Calculated properties

| Compound | System | Theory | Remark | Migration energy of the substitutional zinc–copper vacancy complex along [1̄01] [eV] | Migration energy of the substitutional zinc–copper vacancy complex along [12̄1] [eV] |
|---|---|---|---|---|---|
| Zn diffusion along the coincidence interface of Cu(111) with C-terminated 3C-SiC(-1-1-1) | lattices matched 13:9 by surface cells, in-plane rotation 13.9°, SiC lattice strained to fit by -1.4% and -1.4% | r²SCAN | this method missed its lab check; an idealized interface | 0.68 | 0.68 |
| Zn diffusion along the coincidence interface of Cu(111) with β-Si₃N₄(0001) | lattices matched 9:1 by surface cells, in-plane rotation 0°, Si₃N₄ lattice strained to fit by -0.3% and -0.3% | PBEsol | the same calculation in r2SCAN missed its lab check; an idealized interface | 1.00 | 1.00 |